DFT results

TiSe (space group #194) by GGA-PBEsol => formation energy -1.20 eV per atom; vs measured: TiSe (phase not stated): formation enthalpy -222 kJ/mol (298.15 K, provisional value, uncertainty 42 kJ/mol, phase homogeneity range uncertain, calorimetry)
TaPtSe4 (space group #10) by DFT-LDA => formation energy -0.44 eV per atom
IrCoNiAl (space group #216) by r²SCAN (remark: doubtful: it includes the strain energy of another functional's geometry) => formation energy -0.36 eV per atom
IrCo3 (space group R-3m) by vdW-DF-cx (remark: doubtful: it includes the strain energy of another functional's geometry) => formation energy 0.10 eV per atom
NbMoNi6 (space group P-6m2) by GGA-PBEsol => formation energy -0.19 eV per atom
Li2HfWO6 (space group #146) by GGA-PBEsol (remark: doubtful: it includes the strain energy of another functional's geometry) => formation energy -2.66 eV per atom
SiWO5 (space group #38) by DFT-LDA (remark: doubtful: it includes the strain energy of another functional's geometry) => formation energy -2.43 eV per atom
ScB7N8 (space group #8) by r²SCAN+D3(BJ) => formation energy -1.24 eV per atom
SnSi4C5 (space group #156) by SCAN (remark: doubtful: it includes the strain energy of another functional's geometry) => formation energy 0.01 eV per atom
PdNiGe2 (space group #99) by GGA-PBE (remark: doubtful: it includes the strain energy of another functional's geometry) => formation energy -0.26 eV per atom
D0a TaNi3 by GGA-PBEsol => formation energy -0.38 eV per atom
MgSnS2 (space group #99) by rev-vdW-DF2 => formation energy -0.80 eV per atom
LiLaMgP2 (space group Pmmm) by SevenNet-0 (machine-learned potential) (remark: doubtful: it relaxed to a cell whose proportions differ from the given one's by over 8%) => formation energy -0.89 eV per atom
NbZrCN (space group R3m) by GGA-PBEsol => formation energy -1.23 eV per atom
Cu2In2S3Se (space group C2) by GGA-PBE (remark: doubtful: it includes the strain energy of another functional's geometry) => formation energy -0.46 eV per atom
CaZnH4 (space group #65) by GGA-PBE => formation energy -0.10 eV per atom
MoSiC2 (space group #156) by GGA-PBE => formation energy 0.25 eV per atom
MnCdTe2 (space group #160) by GGA-PBEsol (remark: not the ground state) => formation energy -0.13 eV per atom
rock-salt MgS (space group #225) by GGA-PBE => formation energy -1.43 eV per atom; vs measured: formation enthalpy -346 kJ/mol (298.15 K)
LiBaScTeO6 (space group #216) by GGA-PBE (remark: doubtful) => formation energy -1.92 eV per atom
Li2SO (space group #186) by GGA-PBE (remark: doubtful: it includes the strain energy of another functional's geometry) => formation energy -1.10 eV per atom
InGaN2 (space group #166) by GGA-PBEsol => formation energy 0.06 eV per atom
NbSi3C4 (space group P-4m2) by MACE-MPA-0 (machine-learned potential) => formation energy -0.07 eV per atom
YInN2 (space group Pm) by MS2 (remark: doubtful: it includes the strain energy of another functional's geometry) => formation energy -0.83 eV per atom
TiVTe4, two-dimensional structure by GGA-PBEsol => formation energy -0.47 eV per atom
Zr2CN (space group Pmmn) by GGA-PBEsol => formation energy -1.50 eV per atom
Sc2GaAlO6 (space group #146) by RPBE => formation energy -2.87 eV per atom
rock-salt MgTe, initial structure: rock salt by PET-OMat-S (machine-learned potential) => formation energy -0.82 eV per atom; vs measured: MgTe (phase not stated): formation enthalpy -209.3 kJ/mol (298.15 K)
Mo2SSeTe2 (space group #8) by SevenNet-0 (machine-learned potential) (remark: doubtful: it includes the strain energy of another functional's geometry) => formation energy -0.55 eV per atom
Ge4HfSnO8 (space group #10) by GGA-PBE (remark: doubtful: it includes the strain energy of another functional's geometry) => formation energy -1.67 eV per atom
Y4SbO4Cl (space group #12) by RPBE (remark: doubtful: it includes the strain energy of another functional's geometry) => formation energy -2.88 eV per atom
CdZn3S2Se2 (space group #156) by PET-OMAD-S (machine-learned potential) => formation energy -0.69 eV per atom